When the gas-phase reaction TiCl2(NH2)2 → TiCl(NH2)2 + Cl is calculated with PBE0-D3(BJ), the d(Ti-Cl) to the leaving ligand in the reactant is 2.210 Å, the overall Wiberg-Mayer bond order between the leaving ligand and the rest of the complex is 0.93, the relaxed force constant of the bond that breaks is 228 N/m, the total Bader charge of the departing ligand in the reactant complex is -0.61 e and the vertical electronic dissociation energy (unrelaxed fragments) is 454 kJ/mol.